Calculations on Ir [No. 225] ([211] tensile deformation with full transverse and shear relaxation) with r2SCAN yield a length of the most stretched Ir–Ir bond at 0% tensile strain of 2.718 Å, a length of the most stretched Ir–Ir bond at 1% tensile strain of 2.736 Å, a length of the most stretched Ir–Ir bond at 2.5% tensile strain of 2.765 Å and a length of the most stretched Ir–Ir bond at 5% tensile strain of 2.813 Å.